First-principles data

Q: What does DFT-r2SCAN give for monoclinic Au5Ni (C2/m)?
A: The D(E) averaged from about 0.2 eV below to about 0.2 eV above EF is 0.418 states/eV per atom.